Calculated properties

Within r²SCAN+rVV10, interstitial Fe in cubic ZnCd7Te8 (No. 216) (remark: with one Cd atom pushed out of its site) is found to have a V(host + one Fe atom) − V(host) of 0.3 Å^3.